[r²SCAN] interstitial F at the coincidence interface of B20 CoSi(001) with Ta-terminated WC-type TaN(0001), most stable interstitial site, 1.54 nm² per solute atom, 8:21 coincidence of surface unit cells, 0° in-plane rotation, strain in TaN of -0.5% and -1.5% (remark: not checked against measurements; an idealized interface, with no sites tried inside the TaN; may not be fully relaxed; the host has moments that may be an artifact; the interface was relaxed in a higher electronic state): segregation energy from an interstitial site in bulk CoSi (negative if bound) = -4.18 eV
[r²SCAN] interstitial C at the coincidence interface of B20 CoSi(001) with Ti(0001), area per solute 1.15 nm², surface cell ratio 6:15, relative rotation 0°, residual Ti strain 3.4% / -0.5% (remark: not checked against measurements; an idealized interface, with no sites tried inside the Ti; the partner has distorted; the host has moments that may be an artifact; the interface was relaxed in a higher electronic state): segregation energy from an interstitial site in bulk CoSi (negative if bound) (most stable site) = -5.52 eV
[r²SCAN] interstitial N at the coincidence interface of B20 CoSi(001) with bcc Ta(110), lowest-energy interstice, 1 solute/1.15 nm², 6:15 surface cells, 1° twist, 2.7% and -3.2% strain in Ta (remark: not checked against measurements; an idealized interface, with no sites tried inside the Ta; the host has moments that may be an artifact; the interface was relaxed in a higher electronic state): segregation energy from an interstitial site in bulk CoSi (negative if bound) = -5.22 eV
[r²SCAN] interstitial N at the coincidence interface of B20 CoSi(001) with TiN(001), one solute per 0.77 nm² of interface, lattice-matched at 4:9 surface cells with a 0° twist, mismatch strain of -2.4% and -2.4% taken up by TiN (remark: not checked against measurements; an idealized interface, with no sites tried inside the TiN; the host has moments that may be an artifact; the interface was relaxed in a higher electronic state): segregation energy from an interstitial site in bulk CoSi (negative if bound) (most stable site) = -3.18 eV
[PBEsol] interstitial H at the coincidence interface of B20 CoSi(001) with Ru(0001), area per solute 0.96 nm², surface cell ratio 5:15, relative rotation 11.6°, residual Ru strain 2.5% / -1.4% (remark: not checked against measurements; an idealized interface, with no sites tried inside the Ru; the interface was relaxed in a higher electronic state): segregation energy from an interstitial site in bulk CoSi (negative if bound) (most stable site) = -0.71 eV
[RPBE] interstitial B at the coincidence interface of B20 CoSi(001) with O-terminated α-quartz SiO2(0001), one solute atom per 1.54 nm², matched at 8:7 surface cells, rotated by 0°, SiO2 strained by 2.9% and 1.8% (remark: not checked against measurements; an idealized interface, with no sites tried inside the SiO2; the partner has distorted; the host has moments that may be an artifact; the interface was relaxed in a higher electronic state): segregation energy from an interstitial site in bulk CoSi (negative if bound) (most stable site) = -3.33 eV